When Ca on Al's site next to Ga on Al's site in wurtzite AlN (space group P63mc) (charge 0, spin 1/2, about C1 symmetry, nucleus: Al with 4 N at 1.87 to 1.90 Å, 4.51 Å from the atom with the most spin) is calculated with HSE06 hybrid DFT (remark: rough, as it's sensitive to the k-mesh; the isotropic part lacks core polarization), the smallest-magnitude principal value of the ²⁷Al hyperfine tensor is 1.48 MHz, the aluminum-27 A-tensor principal value ranked second by magnitude is 1.48 MHz and the largest-magnitude principal value of the ²⁷Al hyperfine tensor is 6.36 MHz.